DFT results

SrZn2InGa in I4mm / PBEsol / D(E) averaged from about 0.2 eV below to about 0.2 eV above EF: 0.342 states/eV per atom / GH: 25.06 GPa / aggregate Young's modulus Y (VRH): 65.23 GPa / elastic stiffness constant C11: 104.4 GPa / elastic stiffness constant C12: 16.19 GPa / elastic stiffness constant C13: 40.94 GPa
monoclinic MnZnY2O6 in C2/m, No. 12 / PBEsol+DMFT / largest persistent d-electron local moment in the paramagnet: 2.945 μ_B / max. instantaneous d moment: 3.147 μ_B
Ba3Mg2 in P4/mmm, (101) surface, 8.4 Å film / MS-PBEl (remark: doubtful: it includes the strain energy of another functional's geometry) / surface formation energy: 0.4 J/m^2
Sn4HfSSe9, P_Se (site 2 of 9) in a sheet, sublattice concentration 1/18 / r2SCAN+rVV10 (remark: doubtful) / work function Φ: 6.1 eV
trigonal Co2Fe in P-3m1, No. 164, (10-10) face, 10.2 Å slab / PBEsol / work function Φ: 4.5 eV
monoclinic SrSeV2O8 in C2/m, No. 12 / PBEsol / energy at which optical absorption first reaches 10 per micrometre: 2.336 eV / reflectance (589 nm): 23.16 % / refractive index at a wavelength of 589 nm: 2.855 / refractive index at a wavelength of 193 nm: 2.157
aragonite CaCO3 in Pnma, No. 62, (001) face, 7.9 Å slab / MS-PBEl / IP: 5.0 eV
Sr2V2O7 in C2/m, (110) surface, 5.9 Å film / r2SCAN / surface formation energy: 0.6 J/m^2
tetragonal Sn3Ir4MgSr2 in P-4m2, No. 115 / PBEsol / ΔHf: -0.4 eV/atom
hexagonal In3Ti2Hf3 in P6_3/mcm, No. 193 / HSE12 / D(E) averaged from about 0.4 eV below to about 0.4 eV above EF: 0.640 states/eV per atom
monoclinic CdPb4S2Te3 in Cm, No. 8 / PBEsol / electron effective mass m*: 0.19 m_0
anti-B-sesquioxide-type Mg3N2, neutral Va_Mg (site 4 of 5), Mg-rich limit, 45-atom supercell / r2SCAN+D3(BJ) (remark: doubtful: it includes the strain energy of another functional's geometry) / formation energy E_f: 5.1 eV
tetragonal Pd2CoFe in I4/mmm, No. 139, (100) face, 7.5 Å slab / PBEsol / surface formation energy: 2.2 J/m^2
Mo2Se3Te, neutral Se_Te in a sheet, 36-atom cell, μi = μi(pure element) / r2SCAN / formation energy E_f: -0.8 eV
SrAg2Si2 in Fmmm / r2SCAN / D(E) averaged from about 0.4 eV below to about 0.4 eV above EF: 0.292 states/eV per atom
AgAlTe2 in I-42d, Co substituting for Al, 1 in 8 / PBEsol / net spin magnetisation per cell: 2 μ_B / largest atomic spin magnetic moment: 1.601 μ_B
tetragonal InAu5Mn in P4/mmm, No. 123 / HISS / D(E) averaged from about 0.4 eV below to about 0.4 eV above EF: 0.285 states/eV per atom / spin polarization ratio near the Fermi energy: -4.17 % / largest atomic spin magnetic moment: 4.670 μ_B
tetragonal Zn5Ag2Ni in I4/mmm, No. 139, neutral Va_Zn (12-fold site), 32 atoms per supercell / r2SCAN / D(E) averaged from about 0.4 eV below to about 0.4 eV above EF: 0.262 states/eV per atom
orthorhombic ZnTi4N2 in Cmcm, No. 63, neutral Va_N, 42 atoms per supercell / PBEsol / D(E) averaged from about 0.4 eV below to about 0.4 eV above EF: 0.519 states/eV per atom
orthorhombic In3P2Sb in Cmc2_1, No. 36, (110) face, 8.4 Å slab / HISS+SOC / calculated bandgap energy: 2.1 eV
MgAl2Se4 in P-42m, S substituting for Se, 1 in 16 / r2SCAN+D4 (remark: doubtful: it includes the strain energy of another functional's geometry) / substitution energy: -0.5 eV
tetragonal Cu3PdLa2As4 in P-4m2, No. 115, Y_La, sublattice concentration 1/8 / r2SCAN / D(E) averaged from about 0.4 eV below to about 0.4 eV above EF: 0.285 states/eV per atom
orthorhombic Co2Te2ClBr in Pmm2, No. 25, 2D sheet, thickness of 2 layers / r2SCAN+rVV10 / mean nearest-neighbour distance: 2.410 Å / vertical distance between the top and bottom atoms: 12.72 Å / mean interlayer d-spacing: 7.313 Å
rhombohedral InPd4Sc2Y in R-3m, No. 166, (10-10) face, 4.0 Å slab / LDA (remark: doubtful: it includes the strain energy of another functional's geometry) / surface formation energy: 1.6 J/m^2
monoclinic Au2Pd6Pt in C2/m, No. 12, (100) face, 12.5 Å slab / HSE06 / work function Φ: 5.1 eV
hexagonal Ca3BSbO3 in P6_3/mmc, No. 194, Al_B, sublattice concentration 1/6 / PBEsol / substitution energy: 1.1 eV
monoclinic Mo7Ti in P2/m, No. 10, neutral Va_Mo (site 2 of 4), 32 atoms per supercell / HSE06 / D(E) averaged from about 0.4 eV below to about 0.4 eV above EF: 0.563 states/eV per atom
rhombohedral NbTaSr3O8 in R3m, No. 160 / GW (G₀W₀@HSE06) / energy at which optical absorption first reaches 10 per micrometre: 7.160 eV / reflectance (589 nm): 8.934 % / refractive index at a wavelength of 589 nm: 1.853 / extinction coefficient k at 589 nm: 0.000 / refractive index at a wavelength of 193 nm: 2.269 / extinction coefficient k at 193 nm: 0.000
BaCaTe4 in P4/nbm / PET-MAD-S 1.6 (machine-learned potential) / compression modulus: 34 GPa
tetragonal ZnRuSc4 in P4/mmm, No. 123 / SevenNet-0 (machine-learned potential) (remark: doubtful: it relaxed to a cell whose proportions differ from the given one's by over 8%) / V/N: 20 Å^3/atom
orthorhombic Ti2Ca2S5O in Fmm2, No. 42 / MACE-MPA-0 (machine-learned potential) / Γ-point frequency of the computational cell's topmost phonon branch: 492.6 cm^-1
orthorhombic NaP in P2_12_12_1, No. 19 / r2SCAN+rVV10 / calculated min. direct gap: 1.238 eV